compound & symmetry & system & method & result \\
\hline
LiHg3 & #194 & +2.4% (0001) biaxial strain & GGA-PBEsol & atomic volume 20.5 Å³ per atom \\
Pb2HfNbO6 & #123 & +2.4% (110) biaxial strain & GGA-PBEsol & atomic volume 13.8 Å³ per atom \\
Na2MgSe2 & #72 & uniaxially strained by +2.4% along [001] & GGA-PBEsol & cell length a 7.003 Å; b lattice parameter 11.25 Å; unit cell dimension c 6.452 Å; theoretical density 2.982 g cm⁻³; average nearest-neighbor distance 2.684 Å; shortest Se–neighbor distance in the first coordination shell 2.573 Å \\
Sc2TaBiO8 & #82 & - & r²SCAN & calculated minimum direct energy gap 2.145 eV \\